Simulation summary

Q: What does r2SCAN meta-GGA give for a substitutional Ge impurity at the P site (GeP) in gallium phosphide (net spin 1 μB at charge 0 and 0 μB at charge -1) (remark: depends on the cell's size; from an extrapolated curve; such barriers missed their lab check, and real ones can be far lower)?
A: The classical capture barrier from the configuration-coordinate curves (electron capture at charge 0) is 2.42 eV and the classical capture barrier from the configuration-coordinate curves (hole capture at charge -1) is 0.04 eV.

Q: What does rev-vdW-DF2 give for CH<sub>2</sub>CH<sub>2</sub>I adsorbate on Ir(111) with a preadsorbed Me-amd density of 2.5 nm⁻² (1.61 nm² cell, Me-amd: N,N'-dimethylacetamidinate) (remark: this method missed its lab check on clean surfaces; the clean surface's cell may differ in width)?
A: The change in adsorption energy from the clean surface (positive if weaker) is 0.42 eV.